{"formula": "HfTiMoCo", "sg": "F4̄3m, No. 216", "case": "(110) facet, 4.4 Å thin film", "xc": "HSE06", "DOS near EF (about ±0.2 eV) [states/eV per atom]": 0.975}
{"formula": "Cu8Sn", "sg": "I4/mmm", "case": "(110) surface, 11.0 Å film", "xc": "r2SCAN", "DOS near EF (about ±0.2 eV) [states/eV per atom]": 0.318}
{"formula": "CaSn₂Bi₂", "sg": "Cmcm, No. 63", "case": "(001) facet, 9.2 Å thin film", "xc": "SG4", "DOS near EF (about ±0.2 eV) [states/eV per atom]": 0.468}
{"formula": "Ca2MgRh3", "sg": "P63/mmc", "case": "(10-10) surface, 14.2 Å film", "xc": "r2SCAN+rVV10", "DOS near EF (about ±0.2 eV) [states/eV per atom]": 0.769}
{"formula": "V₈Mo", "sg": "I4/mmm, No. 139", "case": "(100) facet, 8.9 Å thin film", "xc": "r2SCAN", "DOS near EF (about ±0.2 eV) [states/eV per atom]": 1.092}
{"formula": "AuSb", "sg": "Fm-3m", "case": "(110) surface, 10.0 Å film", "xc": "BEEF-vdW", "DOS near EF (about ±0.2 eV) [states/eV per atom]": 0.716}
{"formula": "TiV4Cr", "sg": "C2/m", "case": "(010) surface, 10.4 Å film", "xc": "r2SCAN", "DOS near EF (about ±0.2 eV) [states/eV per atom]": 1.314}
{"formula": "YTi₂Ir₂", "sg": "I4/mmm, No. 139", "case": "(100) facet, 8.4 Å thin film", "xc": "PBEsol", "DOS near EF (about ±0.2 eV) [states/eV per atom]": 1.282}
{"formula": "Sc₃P₂", "sg": "Pnma, No. 62", "case": "(010) facet, 5.6 Å thin film", "xc": "r2SCAN", "DOS near EF (about ±0.2 eV) [states/eV per atom]": 0.946}
{"formula": "TaNb3O8", "sg": "Immm", "case": "(001) surface, 7.0 Å film", "xc": "optPBE-vdW", "remark": "doubtful: the cell may not be fully relaxed", "DOS near EF (about ±0.2 eV) [states/eV per atom]": 0.620}
{"formula": "Pd7Ag2", "case": "(10-11) film, about 11 Å thick ({311} on the underlying cubic axes), with Au for the outermost Ag", "xc": "MS-B86bl", "DOS near EF (about ±0.2 eV) [states/eV per atom]": 1.464}
{"formula": "TiNb₂Ru₃", "sg": "P4/mmm, No. 123", "case": "(110) facet, 4.3 Å thin film", "xc": "PBEsol", "DOS near EF (about ±0.2 eV) [states/eV per atom]": 0.843}
{"formula": "MoIr2", "sg": "I41/amd", "case": "(001) surface, 17.3 Å film", "xc": "HSE06", "DOS near EF (about ±0.2 eV) [states/eV per atom]": 0.519}
{"formula": "Ca3Au4Ge2", "sg": "C2/m", "xc": "r2SCAN", "DOS near EF (about ±0.2 eV) [states/eV per atom]": 0.419}
{"formula": "AlB2-type ScZn₂", "case": "(112̄0) facet, 6.4 Å thin film", "xc": "PBEsol", "DOS near EF (about ±0.2 eV) [states/eV per atom]": 1.216}
{"formula": "Ti₂RuB₂", "sg": "P4/mbm, No. 127", "xc": "HSE06", "DOS near EF (about ±0.2 eV) [states/eV per atom]": 0.121}
{"formula": "NbNi₂Zn₃", "sg": "P4/mmm, No. 123", "case": "(101) facet, 10.9 Å thin film", "xc": "r2SCAN-L", "DOS near EF (about ±0.2 eV) [states/eV per atom]": 0.676}
{"formula": "Rh₈Ni", "sg": "I4/mmm, No. 139", "case": "(001) facet, 5.6 Å thin film", "xc": "HSE06", "DOS near EF (about ±0.2 eV) [states/eV per atom]": 0.780}
{"formula": "BaAg₂Al", "case": "(112̄0)-oriented slab, thickness t ≈ 11 Å (ordered-cell indices)", "xc": "BEEF-vdW", "DOS near EF (about ±0.2 eV) [states/eV per atom]": 0.772}
{"formula": "Ir₄Ni", "sg": "I4/m, No. 87", "case": "(100) facet, 14.9 Å thin film", "xc": "vdW-DF3-opt2", "DOS near EF (about ±0.2 eV) [states/eV per atom]": 1.306}
{"formula": "Ba8Sr6Ir", "sg": "R-3", "case": "(11-20) surface, 11.4 Å film", "xc": "PBEsol", "DOS near EF (about ±0.2 eV) [states/eV per atom]": 1.238}
{"formula": "CaPtAs", "sg": "P6̄m2, No. 187", "case": "(112̄0) facet, 4.2 Å thin film", "xc": "r2SCAN+SOC", "DOS near EF (about ±0.2 eV) [states/eV per atom]": 0.477}
{"formula": "FeCoSi", "case": "(010) film, about 7 Å thick, with Zr for the outermost Co", "xc": "r2SCAN", "remark": "doubtful", "DOS near EF (about ±0.2 eV) [states/eV per atom]": 0.597, "spin polarization near the Fermi level [%]": -26.41, "largest single-site spin moment (m_max) [μ_B]": 2.811}
{"formula": "Nb2VC2", "case": "(001) film, about 11 Å thick (on the ordered crystal's own axes), with Ta for the outermost V", "xc": "HSE06", "DOS near EF (about ±0.2 eV) [states/eV per atom]": 0.404}